Computed values

A surface W atom (bonded to 10 W, and to C of the adsorbate; level with the adsorbate-free surface's top heavy atom) beside intact adsorbed C2H4 on bare (110)-oriented tungsten surface (0.88 nm⁻² coverage) was studied in RPBE ΔSCF on r2SCAN+rVV10 geometries (remark: its lab check passed, but had no case like this), where its E$_B$(W 4f7/2) (E$_F$ = 0, calibrated to one experimental line) equals 31.28 eV and its W 4f7/2 relative binding energy (substrate line set to zero) equals -0.11 eV.